r²SCAN run on HoZrPt (space group P-62m, no. 189) finished: rigidity modulus = 21 GPa, Young's modulus = 60 GPa
GGA-PBEsol run on Th3SnO4 (space group P4/mmm) finished: rigidity modulus = 60 GPa, Young's modulus = 156 GPa